- 2H-CuAlO2 (P63/mmc), -3.6% biaxial strain in the (0001) plane: rigid-ion Morse (force field) lowest q = 0 optical phonon frequency ν_opt (minus sign if imaginary) -92.80 cm-1
- orthorhombic ordered Sn0.5Si0.5O2 (No. 31), +1% biaxial strain in the (001) plane: HSE06@PBE calculated Eg^dir 3.404 eV
- AlSb: PBE0 calculated band gap Eg 2.5 eV [observed: band gap 1.6 eV (sphalerite, 298 K)]
- Al4P3As (Amm2): r²SCAN hole effective mass mh* harmonically averaged over directions 0.329 m0, G_VRH 49.93 GPa, Young's modulus E in the Hill approximation 125.7 GPa, Poisson's ratio νH in the Hill approximation 0.258, Vickers hardness (empirical model) 7.540 GPa